DFT results

We ran r²SCAN on an O atom (bonded to 2 In and 2 Ga; 3.28 Å from the defect) at an O vacancy holding one H (charge +1; as H on metal; the missing O was bonded to 1 In and 3 Ga; nearest metals Ga at 2.0 Å, In at 2.3 Å, Ga at 2.4 Å, Ga at 2.9 Å and In at 3.6 Å) in indium gallium oxide (amorphous, 1 In per 5 Ga) (remark: such values missed their lab check; a learned potential made the glass) and found that its ¹⁷O quadrupolar coupling constant C_Q is 3.61 MHz and its electric field gradient asymmetry parameter is 0.48.

When an O atom (bonded to 1 In and 2 Zn at 1.96 to 2.06 Å) in amorphous InGaZnO4 with a low mass density of 5.53 g cm⁻³ (quenched sample no. 5, free of defects) is calculated with LAK on r2SCAN geometries (remark: such values missed their lab check; a learned potential made the glass; the sign means little, as η is near 1), the ¹⁷O quadrupolar coupling constant C_Q is 4.89 MHz.

We ran HSE06 on r2SCAN geometries on an O atom (bonded to 2 In and 2 Ga; 3.20 Å from the defect) at an O vacancy holding one H (charge -1; as H on metal; the missing O was bonded to 1 In, 1 Ga and 1 Zn; nearest metals In at 2.0 Å, Zn at 2.1 Å, Ga at 2.6 Å, Ga at 3.2 Å and Zn at 3.5 Å) in a-InGaZnO (In:Ga:Zn = 1:2:1) (remark: such values missed their lab check; a learned potential made the glass; metals trap two of the electrons, and in HSE06 such forms are almost never as stable as charge +1; includes a lasting rearrangement of the glass) and found that its ¹⁷O quadrupolar coupling constant C_Q is 2.89 MHz.

We ran r²SCAN on an O atom (bonded to 1 In, 1 Ga and 2 Zn; 3.34 Å from the defect) at an O vacancy (charge +2; the missing O was bonded to 2 In and 1 Zn; nearest metals In at 2.2 Å, In at 2.5 Å, Zn at 2.7 Å, Ga at 3.4 Å and Ga at 3.5 Å) in a-InGaZnO (In:Ga:Zn = 1:3:2) (remark: such values missed their lab check; a learned potential made the glass; includes a lasting rearrangement of the glass; the sign means little, as η is near 1) and found that its ¹⁷O quadrupolar coupling constant C_Q is -1.77 MHz and its electric field gradient asymmetry parameter is 0.91.